Computed values

Ti3Te4 in C2/m by DFT-PBEsol -> mean first-shell distance ⟨R⟩ for the Ti site 2.754 Å
Ti3CoBi in P21/m by DFT (r2SCAN) -> mean first-shell distance ⟨R⟩ for the Ti site 2.766 Å